According to r2SCAN+rVV10, the yttrium copper silicide Y2CuSi (space group Amm2, #38) has a theoretical E_gap of 0.00 eV. At the r2SCAN+rVV10 level, Sc5SbTe4 (space group I4/m) shows a surface energy for the energetically favored orientation and termination of 0.50 J m⁻² and a work function Φ for the most stable facet and termination of 3.68 eV. According to band alignment in G0W0 (on r2SCAN's bands), a SbTeS2(011) slab (space group P1, #1) (atoms: as cut) has a G0W0 ionization potential of 6.32 eV and a G0W0 electron affinity of 5.09 eV. According to DFT-PBEsol, the (10-11) surface of zirconium beryllium silicide ZrBeSi (space group P63/mmc, #194) has a γ_surf of 2.48 J m⁻². According to DFT-r2SCAN, the bismuth titanium oxide Bi12TiO20 (space group I23, #197) has a density of 8.96 g/cc, an energy above the lowest-energy combination of other phases of -8 meV/atom and a cohesive energy per atom of 4.18 eV/atom. Experimentally, it has a density of 9.1 g/cm³ (sillenite, single crystal, pycnometry). At the DFT-HSE06 level, the zirconium molybdenum oxide ZrMo2O8 (space group C2/c, #15) shows a formation enthalpy of -2.35 eV/atom. According to DFT-r2SCAN, the Sc-Au-Zn compound ScAuZn (space group Cmcm, #63) has a formation enthalpy of -0.67 eV/atom. At the DFT-PBEsol level, CoP (space group Pnma) shows a formation enthalpy of -0.72 eV/atom. As measured, CoP (Pnma) has a formation enthalpy of -34 kcal/mol (298 K). According to DFT-r2SCAN, the silver copper indium sulfide AgCuIn2S4 (space group I-4, #82) has a V/N of 22.8 Å³ per atom. According to r2SCAN+rVV10, the Zr-Ga compound ZrGa2 (space group Cmmm, #65) has a formation enthalpy of -0.64 eV/atom. At the r2SCANh level, ordered Sn0.9375Si0.0625O2 (space group Fmmm, #69) shows a formation enthalpy of -1.90 eV/atom. At the DFT (LDA) level, Bi7GaGe8Te20 (space group P3m1) shows a net magnetic moment μ of 0.00 μB per atom.